Simulation summary

Crystal & Space group & System & Functional & Remark & Result \\
\hline
Li1 Te2 V1 & P6$_3$/mmc, No. 194 & +1% biaxial strain in the (0001) plane & r2SCAN & - & E(ε) − E(0) 1.584 meV/atom; average in-plane stress (tensile positive) 1.162 GPa \\
Ga4TeS3 & P3m1 & -2.25% biaxial strain in the (0001) plane, other dimensions held & r2SCAN+D3(BJ) & - & E(ε) − E(0) 10.74 meV/atom; average in-plane stress (tensile positive) -3.403 GPa \\
TiAl3-type NbGa$_3$ & - & +1.6% uniaxial strain along [001], other dimensions held & PET-OMat-S (machine-learned potential) & - & E(ε) − E(0) 3.065 meV/atom; longitudinal stress in uniaxial tension (+) or compression (−) 3.734 GPa \\
Se2 Te1 Zn3 & Imm2, No. 44 & +3% biaxial strain in the (001) plane, other dimensions held & PBEsol & - & E(ε) − E(0) 16.44 meV/atom; average in-plane stress (tensile positive) 3.412 GPa \\
As1 B2 P1 & P$\bar{4}$m2, No. 115 & -0.75% biaxial strain in the (100) plane & optB86b-vdW & - & E(ε) − E(0) 1.785 meV/atom; average in-plane stress (tensile positive) -2.964 GPa \\
As1 Ga3 In1 P3 & Amm2, No. 38 & -0.5% uniaxial strain along [001] & MACE-MPA-0+D3(BJ) (machine-learned potential) & - & E(ε) − E(0) 0.127 meV/atom; longitudinal stress in uniaxial tension (+) or compression (−) -0.365 GPa \\
CdGeN2 & I-42d & +1.6% biaxial strain in the (001) plane & PBEsol & - & E(ε) − E(0) 3.228 meV/atom; average in-plane stress (tensile positive) 2.509 GPa \\
BaTiO3 & Amm2 & +3% shear strain between [010] and [001] & r2SCAN & - & E(ε) − E(0) 0.688 meV/atom; shear stress 0.581 GPa \\
Al1 Cu1 & P6/mmm, No. 191 & +2.4% uniaxial strain along [1-100] & LDA & doubtful & E(ε) − E(0) 3.850 meV/atom \\
Al2 Ga1 N4 Sc1 & Cmmm, No. 65 & +1.2% uniaxial strain along [100] & PBEsol & - & E(ε) − E(0) 1.535 meV/atom; longitudinal stress in uniaxial tension (+) or compression (−) 4.411 GPa \\
zirconium(IV) sulfide & R$\bar{3}$m, No. 166 & -3% biaxial strain in the (0001) plane & MACE-MPA-0+D3(BJ) (machine-learned potential) & - & E(ε) − E(0) 23.02 meV/atom; average in-plane stress (tensile positive) -5.664 GPa \\
Ca1 Hg1 O2 & R$\bar{3}$m, No. 166 & +4.5% uniaxial strain along [11-20], other dimensions held & r2SCAN & - & E(ε) − E(0) 9.398 meV/atom; longitudinal stress in uniaxial tension (+) or compression (−) 3.984 GPa \\
Ba1 N8 O1 Si6 & Imm2, No. 44 & -1.2% biaxial strain in the (001) plane & r2SCAN & - & E(ε) − E(0) 4.887 meV/atom; average in-plane stress (tensile positive) -5.553 GPa \\
ZrO2 & P42/nmc & +1% biaxial strain in the (100) plane & PET-MAD-S 1.6 (machine-learned potential) & - & E(ε) − E(0) 2.020 meV/atom; average in-plane stress (tensile positive) 2.789 GPa \\
1T-platinum(IV) sulfide & P$\bar{3}$m1, No. 164 & -1.5% biaxial strain in the (10-10) plane & optB88-vdW & - & E(ε) − E(0) 3.070 meV/atom; average in-plane stress (tensile positive) -1.758 GPa \\
Ag1 Ga1 Mg2 Te4 & I$\bar{4}$2m, No. 121 & +3% uniaxial strain along [001] & TM & - & E(ε) − E(0) 1.707 meV/atom; longitudinal stress in uniaxial tension (+) or compression (−) 0.701 GPa \\
Ni1 Pd2 & I4/mmm, No. 139 & +3% uniaxial strain along [001], other dimensions held & SevenNet-l3i5 (machine-learned potential) & doubtful: it relaxed to a cell whose proportions differ from the given one's by over 8% & E(ε) − E(0) 8.673 meV/atom; longitudinal stress in uniaxial tension (+) or compression (−) 6.192 GPa \\
Mg2Zn3STe4 & R3m & +1% biaxial strain in the (11-20) plane & PBEsol & - & E(ε) − E(0) 1.493 meV/atom; average in-plane stress (tensile positive) 0.857 GPa \\
Ag2 Ga2 S1 Se1 Te2 & C2, No. 5 & +1% biaxial strain in the (001) plane & r2SCAN & - & E(ε) − E(0) 1.204 meV/atom; average in-plane stress (tensile positive) 0.729 GPa \\
Mg3 O5 Zn2 & I4/mmm, No. 139 & +1.8% shear strain between [001] and [100] & r2SCAN & - & E(ε) − E(0) 1.208 meV/atom; shear stress 2.278 GPa \\
Al1 As4 In3 & R3m, No. 160 & +2.4% uniaxial strain along [11-20], other dimensions held & PET-OMat-S+D3(BJ) (machine-learned potential) & - & E(ε) − E(0) 4.606 meV/atom; longitudinal stress in uniaxial tension (+) or compression (−) 2.261 GPa \\
hcp Fe & P63/mmc & +2.25% shear strain between [0001] and [1-100] & PET-OMat-S (machine-learned potential) & - & E(ε) − E(0) 1.770 meV/atom; shear stress 2.448 GPa \\
Li1 P3 Si2 & Imm2, No. 44 & +2.25% shear strain between [001] and [100] & rev-vdW-DF2 & - & E(ε) − E(0) 1.343 meV/atom; shear stress 0.994 GPa \\
Be1 S4 Zn3 & P$\bar{4}$3m, No. 215 & +0.8% uniaxial strain along [001] & LDA & - & E(ε) − E(0) 0.264 meV/atom; longitudinal stress in uniaxial tension (+) or compression (−) 0.611 GPa \\